- MgNi2Si2 in I4/mmm, tetragonal: r2SCAN field gradient Vzz (Mg) -0.09 ×10²¹ V/m², field gradient's asymmetry (Mg) 0.00, quadrupole coupling size (Mg) 0.445 MHz, highest NQR line (Mg) 0.133 MHz, field gradient Vzz (Ni) -0.08 ×10²¹ V/m², field gradient's asymmetry (Ni) 0.00
- C26H30Cu2N4O10 in P-1, triclinic: r2SCAN+rVV10 field gradient Vzz (Cu) -17.3 ×10²¹ V/m², field gradient's asymmetry (Cu) 0.04, quadrupole coupling size (Cu) 92.1 MHz, highest NQR line (Cu) 46.0 MHz
- CuInCr4S8 in R3m, rhombohedral: r2SCAN field gradient Vzz (Cu) -0.54 ×10²¹ V/m², field gradient's asymmetry (Cu) 0.00, quadrupole coupling size (Cu) 2.85 MHz, highest NQR line (Cu) 1.43 MHz, field gradient Vzz (In) -1.65 ×10²¹ V/m², field gradient's asymmetry (In) 0.00
- Sr4Pd3P in Pmm2: r2SCAN field gradient Vzz (P) -4.58 ×10²¹ V/m², field gradient's asymmetry (P) 0.18
- Sr6PdAu2 in Pnnm, orthorhombic: r2SCAN field gradient Vzz (Pd) -1.23 ×10²¹ V/m², field gradient's asymmetry (Pd) 0.23, quadrupole coupling size (Pd) 19.6 MHz, highest NQR line (Pd) 5.82 MHz
- V2CoPd in P4/mmm, tetragonal: r2SCAN field gradient Vzz (V) 2.31 ×10²¹ V/m², field gradient's asymmetry (V) 0.02, quadrupole coupling size (V) 2.90 MHz, highest NQR line (V) 0.621 MHz, field gradient Vzz (Co) -1.46 ×10²¹ V/m², field gradient's asymmetry (Co) 0.99
- K2TiTeS2 in Cmcm, orthorhombic: r2SCAN+rVV10 field gradient Vzz (K) 1.33 ×10²¹ V/m², field gradient's asymmetry (K) 0.99, quadrupole coupling size (K) 1.94 MHz, highest NQR line (K) 1.12 MHz, field gradient Vzz (Ti) 3.82 ×10²¹ V/m², field gradient's asymmetry (Ti) 0.41
- Zr5Sb3 in P63/mcm, hexagonal: r2SCAN field gradient Vzz (Sb) 8.08 ×10²¹ V/m², field gradient's asymmetry (Sb) 0.87, quadrupole coupling size (Sb) 106 MHz, highest NQR line (Sb) 28.7 MHz